Simulation summary

When a neutral vacancy on the zirconium sublattice (v<sub>Zr</sub>) in monoclinic VZrO<sub>4</sub> (C2/m) (simulation box of 36 atoms) is calculated with r²SCAN, the net spin magnetic moment per cell is 2 Bohr magnetons and the maximum local spin moment is 0.751 Bohr magnetons.
When the rhombohedral Sr<sub>2</sub>AsCl (11-20) surface (R-3m) (slab thickness = 8.9 Å) is calculated with PET-OMat-S (machine-learned potential), the E<sub>surf</sub> is 0.58 J m-2.
When selenium replacing tellurium (Se<sub>Te</sub>) (6-fold site) in a sheet of As<sub>4</sub>S<sub>3</sub>Te<sub>3</sub> (1 of 6 replaced) is calculated with r2SCAN+D3(BJ) (remark: doubtful), the electron affinity (EA) is 4.87 eV.
We ran PBEsol on gadolinium replacing silver (Gd<sub>Ag</sub>) in tetragonal AlAgTe<sub>2</sub> (I-42d) (1 of 10 replaced) and found that its a-axis length is 6.351 Å, its lattice parameter c is 12.13 Å, its mean dopant-site bond length (CN = 4) is 2.992 Å and its relative change in mean atomic volume is 2.405 %.